Simulation summary

* tetragonal hafnium nickel silicide HfNi<sub>2</sub>Si<sub>2</sub> (space group I4/mmm): r²SCAN energy of formation -0.8 eV per atom
* orthorhombic Pd-Cu compound Pd<sub>3</sub>Cu (space group Pmmm): PET-OMAD-S (machine-learned potential) energy of formation 0.0 eV per atom